intermetallic CaNi2In2 (I4/mmm), (100) surface, 8.6 Å slab by vdW-DF → work function φ 3.61 eV
In2Al3N5 (C2) by r²SCAN → lattice constant a 10.21 Å, b 4.627 Å, lattice parameter c 7.241 Å
Mn9SiGe2 (P-3m1) by r²SCAN → density 6.968 g cm⁻³, nearest-neighbor distance averaged over all atoms 2.636 Å, lattice constant a 5.314 Å, lattice parameter c 6.507 Å, average distance from Ge to its 12 nearest neighbors 2.664 Å, average distance from Si to its 12 nearest neighbors 2.642 Å
scandium zinc bismuth oxide ScZn2BiO6 (R3), In dopant on a Zn site (site 2 of 2), substitution level 1/8 by PET-OMat-S+D3(BJ) (machine-learned potential) → substitution energy -0.78 eV
molybdenum gallium selenide Mo3GaSe3 (P63/m) by LDA → theoretical E_LUMO − E_HOMO 0.000 eV
intermetallic Zr2CuZn6 (P-3m1) by BEEF-vdW → theoretical band gap 0.00 eV
La10N2O4Se7S (Cm) by SevenNet-0 (machine-learned potential) → transverse wave speed cT in a polycrystalline solid 2.275 km s⁻¹, ΘD (elastic) 262.9 K
yttrium scandium indium nitride Y3Sc3In2N8 (R-3m), C dopant on a N site (site 3 of 4), substitution level 1/24 by r²SCAN → substitution energy 3.48 eV
Mn2NiPtS4O16 (C2/m) by PBEsol (remark: doubtful: the cell and its end members may not have kept one structure) → alloy formation enthalpy from the P-3m1 parent compounds MnNiS2O8 and MnPtS2O8 4.532 meV/atom
H2CuFe2As2O10 (P-1), neutral O-site vacancy (next to 1 As and 1 Fe), 34-atom host supercell by r²SCAN (remark: not the ground state) → avg. 1NN radial relaxation around the defect (+ outward, − inward) 0.002 Å, maximum host-atom displacement 0.216 Å
intermetallic Co3AgCu3 (I4mm), Mn dopant on a Cu site (next to 4 Co and 8 Cu), substitution level 1/15 by r²SCAN → DOS within ~0.4 eV of EF 0.533 states/eV per atom, electron spin polarization in an energy window around EF -51.39 %, M_tot per cell 31.47 μB, largest atomic spin magnetic moment 3.773 μB
PtCu (I41/amd), (001) surface, 9.5 Å film by r2SCAN+SOC → E_surf 2.03 J/m^2
WSSe (Pnma), sheet, 2 layers by HSE06+D3(BJ) (remark: doubtful) → electron effective mass m* 0.61 m0
diamond-cubic Ge (Fd-3m), substitutional Rh dopant, substitution level 1/32 by PBEsol → DOS within ~0.4 eV of EF 0.163 states/eV per atom
Sc3Te2Se2 (C2/m) by HSE06 → DOS within ~0.2 eV of EF 0.276 states/eV per atom
MgPb2SSe2 (Imm2) by LDA → theoretical band gap 0.39 eV
magnesium lead tin sulfide MgPb3SnS5 (R3m) by BLYP → hole eff. mass (directional harmonic avg.) 0.175 m0
SrAg4Zn (P-6m2), Pd substituting for Ag (8-fold site), 1 in 24 by PET-OMat-S (machine-learned potential) → substitution energy -0.53 eV
indium gallium arsenide In4GaAs5 (R3m), (11-20) surface, 8.5 Å slab by PBEsol → ionization potential 4.94 eV
FrLuSe2, (11-20) film, about 8 Å thick (on the ordered crystal's own axes), with Rb for the outermost Fr by HSE06 → electron affinity χ 2.08 eV
B2 CoFe by WC → DOS within ~0.4 eV of EF 0.872 states/eV per atom, electron spin polarization in an energy window around EF -64.07 %, largest atomic spin magnetic moment 2.799 μB [measured: ordered moment 2.8 μB (for Fe, ordered alloy, approximate, neutron diffraction and magnetization)]
TaPdZn2 (P4/mmm), neutral Pd-on-Ta antisite, 32-atom cell by HSE06 → DOS within ~0.4 eV of EF 0.368 states/eV per atom
sodium cadmium bromide Na2CdBr4 (Cmmm) by PET-OMAD-S (machine-learned potential) → bulk modulus B 14 GPa
intermetallic Sc3Pt2Ga (Immm) by PBEsol → theoretical band gap 0.00 eV